{"formula": "baddeleyite-type HfO2", "case": "carbon–lithium complex (C(O)–Li(i)), charge 0, spin 1/2, on the O site with 4 Hf at a mean 2.20 Å, about C1 symmetry, nucleus: Hf with 6 O at 2.03 to 2.25 Å and 1 C at 2.31 Å, 2.31 Å from the atom with the most spin", "xc": "PBEsol on HSE06 geometries", "net spin on the atom (in its Voronoi cell) [electrons]": 0.087}
{"formula": "4H-SiC", "sg": "P63mc", "case": "Sc on Si's site next to Ti on Si's site, 4H polytype, charge 0, spin 1/2, on the quasi-cubic site of Si and the quasi-cubic site of Si, about C1 symmetry, nucleus: Sc with 4 C at 2.08 to 2.17 Å, part of the defect, 2.17 Å from the atom with the most spin", "xc": "PBEsol on HSE06 geometries", "net spin on the atom (in its Voronoi cell) [electrons]": 0.084}